{"formula": "ZrSnSSe₃", "sg": "Pm", "case": "on the lattice of SnPtSSe3", "xc": "r2SCAN+D3(BJ)", "average nearest-neighbor distance ⟨d_NN⟩ [Å]": 2.606, "⟨d⟩ from the Zr site to its 6 NNs [Å]": 2.631}
{"formula": "SnHfSe₄", "case": "2D sheet", "xc": "GGA-PBE", "average nearest-neighbor distance ⟨d_NN⟩ [Å]": 2.706, "vertical height h between the lowest and highest atoms [Å]": 3.185, "lattice parameter a [Å]": 3.779, "b [Å]": 6.735, "⟨d⟩ from the Hf site to its 6 NNs [Å]": 2.701}
{"formula": "orthorhombic TiBaO₃", "case": "-4.5% biaxial strain in the (010) plane, other dimensions held", "xc": "GGA-PBE", "average nearest-neighbor distance ⟨d_NN⟩ [Å]": 2.050, "shortest Ba–X distance (X in the first shell) [Å]": 2.693, "distance from Ba to its farthest first-shell neighbor [Å]": 2.906}
{"formula": "Rb5Cl3Br2", "sg": "Immm", "case": "+1% biaxial strain in the (001) plane, other dimensions held", "xc": "GGA-PBEsol", "average nearest-neighbor distance ⟨d_NN⟩ [Å]": 3.306, "shortest Rb–X distance (X in the first shell) [Å]": 3.277, "distance from Rb to its farthest first-shell neighbor [Å]": 3.435}
{"formula": "AgCoSi₂", "sg": "Pmn2₁", "case": "on the lattice of CoAgGe2", "xc": "GGA-PBE", "average nearest-neighbor distance ⟨d_NN⟩ [Å]": 2.399, "mean radius of the first coordination shell around the silicon site [Å]": 2.293}
{"formula": "w-AlN", "case": "+3% biaxial strain in the (0001) plane, other dimensions held", "xc": "r²SCAN", "average nearest-neighbor distance ⟨d_NN⟩ [Å]": 1.921, "shortest N–X distance (X in the first shell) [Å]": 1.921, "distance from N to its farthest first-shell neighbor [Å]": 1.933}
{"formula": "Sn₂ZnCaLi₄", "sg": "R3̄m", "case": "on the lattice of Li4CaCdSn2", "xc": "GGA-PBE", "average nearest-neighbor distance ⟨d_NN⟩ [Å]": 2.810, "⟨d⟩ from the Zn site to its 8 NNs [Å]": 2.837}
{"formula": "Mo₂NbZrN₄", "sg": "P2/m", "case": "+1.5% biaxial strain in the (001) plane, other dimensions held", "xc": "GGA-PBEsol", "average nearest-neighbor distance ⟨d_NN⟩ [Å]": 2.201, "shortest N–X distance (X in the first shell) [Å]": 2.169, "distance from N to its farthest first-shell neighbor [Å]": 2.280}
{"formula": "ReW₃", "sg": "Immm", "case": "+1.6% uniaxial strain along [010], other dimensions held", "xc": "r²SCAN", "average nearest-neighbor distance ⟨d_NN⟩ [Å]": 2.724, "shortest W–X distance (X in the first shell) [Å]": 2.716, "distance from W to its farthest first-shell neighbor [Å]": 2.760}
{"formula": "BaSe", "sg": "Fm3̄m", "case": "on the lattice of BaTe", "xc": "GGA-PBE", "average nearest-neighbor distance ⟨d_NN⟩ [Å]": 3.544, "⟨d⟩ from the Se site to its 6 NNs [Å]": 3.544}
{"formula": "Zn₃HgS₂Te₂", "sg": "P3m1", "case": "-1.5% biaxial strain in the (0001) plane, other dimensions held", "xc": "GGA-PBEsol", "average nearest-neighbor distance ⟨d_NN⟩ [Å]": 2.435, "shortest Hg–X distance (X in the first shell) [Å]": 2.477, "distance from Hg to its farthest first-shell neighbor [Å]": 2.738}
{"formula": "Al3GaSb4", "sg": "P-43m", "case": "+2% biaxial strain in the (001) plane, other dimensions held", "xc": "GGA-PBEsol", "average nearest-neighbor distance ⟨d_NN⟩ [Å]": 2.695, "shortest Ga–X distance (X in the first shell) [Å]": 2.692, "distance from Ga to its farthest first-shell neighbor [Å]": 2.692}
{"formula": "CaSb₂O₆", "sg": "P3̄1m", "case": "on the lattice of PbSb2O6", "xc": "GGA-PBEsol", "average nearest-neighbor distance ⟨d_NN⟩ [Å]": 2.079, "⟨d⟩ from the Ca site to its 6 NNs [Å]": 2.519}
{"formula": "MgCl₂", "case": "2D sheet", "xc": "GGA-PBEsol", "average nearest-neighbor distance ⟨d_NN⟩ [Å]": 2.497, "vertical height h between the lowest and highest atoms [Å]": 2.750, "lattice parameter a [Å]": 3.610, "⟨d⟩ from the Cl site to its 3 NNs [Å]": 2.497}
{"formula": "GeSc₂SeTe₃", "case": "2D sheet, +0.5% biaxial strain in its plane", "xc": "rev-vdW-DF2", "average nearest-neighbor distance ⟨d_NN⟩ [Å]": 2.789, "vertical height h between the lowest and highest atoms [Å]": 10.97, "shortest Te–X distance (X in the first shell) [Å]": 2.784, "distance from Te to its farthest first-shell neighbor [Å]": 3.033}
{"formula": "ZnSiO3", "sg": "Cm", "case": "+2% biaxial strain in the (001) plane, other dimensions held", "xc": "GGA-PBEsol", "average nearest-neighbor distance ⟨d_NN⟩ [Å]": 1.753, "shortest Zn–X distance (X in the first shell) [Å]": 1.841, "distance from Zn to its farthest first-shell neighbor [Å]": 2.175}
{"formula": "zinc-blende HfC", "case": "+3% uniaxial strain along [001], other dimensions held", "xc": "GGA-PBEsol", "average nearest-neighbor distance ⟨d_NN⟩ [Å]": 2.193, "shortest C–X distance (X in the first shell) [Å]": 2.193, "distance from C to its farthest first-shell neighbor [Å]": 2.193}
{"formula": "Ba3HfTi2O9", "sg": "Amm2", "case": "+2.4% uniaxial strain along [001], other dimensions held", "xc": "r²SCAN", "average nearest-neighbor distance ⟨d_NN⟩ [Å]": 2.110, "shortest Ti–X distance (X in the first shell) [Å]": 1.843, "distance from Ti to its farthest first-shell neighbor [Å]": 1.985}
{"formula": "MnP-type NiSi", "case": "+3% shear strain between [010] and [100]", "xc": "GGA-PBEsol", "average nearest-neighbor distance ⟨d_NN⟩ [Å]": 2.264, "shortest Si–X distance (X in the first shell) [Å]": 2.264, "distance from Si to its farthest first-shell neighbor [Å]": 2.690}
{"formula": "TiSeTe", "case": "sheet", "xc": "DFT-LDA", "average nearest-neighbor distance ⟨d_NN⟩ [Å]": 2.593, "vertical height h between the lowest and highest atoms [Å]": 3.376, "lattice parameter a [Å]": 3.504, "⟨d⟩ from the Ti site to its 6 NNs [Å]": 2.641}
{"formula": "SnSe₂", "case": "2D sheet", "xc": "GGA-PBE", "average nearest-neighbor distance ⟨d_NN⟩ [Å]": 2.742, "vertical height h between the lowest and highest atoms [Å]": 3.187, "lattice parameter a [Å]": 3.864, "⟨d⟩ from the Se site to its 3 NNs [Å]": 2.742}
{"formula": "MoW₃GeSi₇", "sg": "I4mm", "case": "+3% biaxial strain in the (110) plane, other dimensions held", "xc": "GGA-PBE", "average nearest-neighbor distance ⟨d_NN⟩ [Å]": 2.660, "shortest Si–X distance (X in the first shell) [Å]": 2.638, "distance from Si to its farthest first-shell neighbor [Å]": 2.811}
{"formula": "VCrTe₄", "sg": "P2/m", "case": "+1.8% shear strain between [010] and [001]", "xc": "rev-vdW-DF2", "average nearest-neighbor distance ⟨d_NN⟩ [Å]": 2.687, "shortest V–X distance (X in the first shell) [Å]": 2.698, "distance from V to its farthest first-shell neighbor [Å]": 2.713}
{"formula": "CuSr₂AsO₆", "sg": "Fm3̄m", "case": "on the lattice of Sr2CuSbO6", "xc": "GGA-PBEsol", "average nearest-neighbor distance ⟨d_NN⟩ [Å]": 2.085, "⟨d⟩ from the As site to its 6 NNs [Å]": 1.889}